crystal  system  functional  remark  result
adsorbate-free Ir (111) facet  C atom (bonded to O and Mo, and to Ir of the surface; one of 3 alike) of intact adsorbed Mo(CO)6, surface concentration Γ = 0.98 nm⁻²  RPBE ΔSCF on r2SCAN+rVV10 geometries  not checked against measurements; at best metastable, as a reacted form is lower  core-level C 1s binding-energy shift (relative to C bonded to O and Mo in gaseous hexacarbonylmolybdenum, after adding the adsorbate-free surface's work function) -1.93 eV
silanol-terminated α-quartz SiO2(0001) slab (geminal SiOH: 9.7 nm⁻²)  C atom (in C8H25N4Zr; bonded to 3 H and N; one of 8 alike) of reacted Zr(NMe2)4 (turned into C8H25N4Zr (with H from the slab, on O)), surface concentration Γ = 0.70 nm⁻²  PBEsol ΔSCF on r2SCAN+rVV10 geometries  not checked against measurements; other products may be lower  core-level C 1s binding-energy shift (relative to C bonded to 3 H and N in gaseous Zr(NMe2)4) -0.16 eV
4H-SiC/SiO2 heterostructure formed on the polar faces (model no. 2)  C atom (bonded to 4 Si at 1.81 to 1.99 Å; 1.8 Å from the defect's centre; 1.2 Å into the 4H-SiC from the interface at the Si face (0001) of 4H-SiC) at a Si dangling bond (backed by three C) (charge +1; 1.1 Å into the 4H-SiC from the interface at the Si face (0001) of 4H-SiC) in a stack  PBEsol ΔSCF on HSE06 geometries  atoms' shifts narrowly missed their lab check; one small model of the interface  core-level C 1s binding-energy shift (relative to the same atom without the defect) 0.89 eV; initial-state part of the C 1s shift (relative to the same atom without the defect) 0.99 eV; final-state (screening) part of the C 1s shift (relative to the same atom without the defect) -0.10 eV
amorphous HfO2 with 6.7 OH groups/nm²  C atom (bonded to O and 2 C) of intact adsorbed hexafluoroacetylacetone (enol), surface concentration Γ = 0.84 nm⁻²  r2SCAN ΔSCF on r2SCAN+rVV10 geometries  not checked against measurements; one small patch, and a learned potential made the glass; at best metastable, as a reacted form is lower; a bond of the surface opens  core-level C 1s binding-energy shift (relative to C bonded to O and 2 C in gaseous Hhfac, 1.23, 1.43 and 1.54 Å from its heavy neighbours) -2.59 eV; initial-state part of the C 1s shift (relative to C bonded to O and 2 C in gaseous Hhfac, 1.23, 1.43 and 1.54 Å from its heavy neighbours) -1.29 eV; final-state (screening) part of the C 1s shift (relative to C bonded to O and 2 C in gaseous Hhfac, 1.23, 1.43 and 1.54 Å from its heavy neighbours) -1.30 eV
beta-Si3N4  C_Si–C_N complex, charge -3, on the N site with 3 Si at 1.73 to 1.74 Å, atom: C with 1 C at 1.37 Å and 2 Si at 1.81 to 1.82 Å, part of the defect  HSE06 ΔSCF on r2SCAN geometries  such values missed their lab check  core-level C 1s binding-energy shift (relative to C on Si's site at charge 0) -8.35 eV
Ru(0001), with a quarter layer of O in hcp hollows (2×2)  C atom (bonded to H, 2 C and Ru; C-C 1.41 Å, C-Ru 2.25 Å; one of 6 alike) of intact adsorbed (benzene)(1,3-cyclohexadiene)ruthenium, coverage 0.99 per nm²  r2SCAN ΔSCF on r2SCAN+rVV10 geometries  not checked against measurements  core-level C 1s binding-energy shift (relative to C bonded to H, 2 C and Ru in gaseous Ru(C6H6)(chd), 1.41, 1.42 and 2.24 Å from its heavy neighbours, after adding the adsorbate-free surface's work function) -0.06 eV; initial-state part of the C 1s shift (relative to C bonded to H, 2 C and Ru in gaseous Ru(C6H6)(chd), 1.41, 1.42 and 2.24 Å from its heavy neighbours, after adding the adsorbate-free surface's work function) 1.33 eV; final-state (screening) part of the C 1s shift (relative to C bonded to H, 2 C and Ru in gaseous Ru(C6H6)(chd), 1.41, 1.42 and 2.24 Å from its heavy neighbours, after adding the adsorbate-free surface's work function) -1.39 eV
bare Ge(100), with buckled dimers (p(2×2))  C atom (bonded to O and 2 C, and to Ge of the surface) of intact adsorbed acetylacetone (enol), coverage 0.78 per nm²  PBEsol ΔSCF on r2SCAN+rVV10 geometries  not checked against measurements  core-level C 1s binding-energy shift (relative to C bonded to O and 2 C in gaseous Hacac, 1.31, 1.38 and 1.49 Å from its heavy neighbours) -2.49 eV
Si  Zn_Si–C_Si complex, charge -2, atom: C with 3 Si at 1.93 Å and 1 Zn at 2.17 Å, part of the defect  r2SCAN ΔSCF  such values missed their lab check; one k-point can split like atoms by about 0.3 eV  core-level C 1s binding-energy shift (relative to C on Si's site at charge 0) -1.50 eV; initial-state part of the C 1s shift (relative to C on Si's site at charge 0) -1.54 eV; final-state (screening) part of the C 1s shift (relative to C on Si's site at charge 0) 0.04 eV
amorphous InGaZnO4 with 6.9 OH groups/nm²  C atom (bonded to H and 2 C) of intact adsorbed hexafluoroacetylacetone (enol), surface concentration Γ = 0.86 nm⁻²  HSE06 ΔSCF on r2SCAN+rVV10 geometries  not checked against measurements; one small patch, and a learned potential made the glass; the surface is metastable, as it has a lower form; at best metastable, as a reacted form is lower; a bond of the surface opens  core-level C 1s binding-energy shift (relative to C bonded to H and 2 C in gaseous Hhfac) -2.16 eV
Si-terminated bare CoSi2(111) surface (outermost trilayer Si-Co-Si)  C atom (in C2F3O; bonded to 3 F and C) of reacted CF3COOH (split into OH (on Co and Si) and C2F3O (on Co and Si)), surface concentration Γ = 0.91 nm⁻²  RPBE ΔSCF on r2SCAN+rVV10 geometries  not checked against measurements; other products may be lower  core-level C 1s binding-energy shift (relative to C bonded to 3 F and C in gaseous CF3COOH, after adding the adsorbate-free surface's work function) -2.65 eV
hydroxylated α-Al2O3(0001), with 15.3 bridging OH per nm²  C atom (in a molecule with no bond to the surface; bonded to H and 2 C; one of 5 alike) of intact adsorbed aniline, coverage 0.73 per nm²  PBEsol ΔSCF on r2SCAN+rVV10 geometries  not checked against measurements  core-level C 1s binding-energy shift (relative to C bonded to H and 2 C in gaseous aniline, 1.39 and 1.40 Å from its heavy neighbours) -0.53 eV
adsorbate-free Co (0001) facet  C atom (in C7H10Pt; bonded to 3 H and Pt) of reacted Pt(MeCp)Me3 (split into C7H10Pt (on Co) and 2 × CH3 (on Co)), surface concentration Γ = 1.19 nm⁻²  RPBE ΔSCF on r2SCAN+rVV10 geometries  not checked against measurements; other products may be lower  core-level C 1s binding-energy shift (relative to C bonded to 3 H and Pt in gaseous Pt(MeCp)Me3, after adding the adsorbate-free surface's work function) -1.22 eV